DFT results

hexagonal PrLaCl₆ [P6̄], +2.4% isotropic strain within the (0001) plane | HSE | calculated electronic band gap 4.49 eV
monoclinic cuprous chromite (CuCrO₂) [C2/m], cell parameters taken from PdCrO₂ | GGA-PBE | ⟨dNN⟩ 1.971 Å | average distance from the Cu site to its 2 nearest neighbors 1.955 Å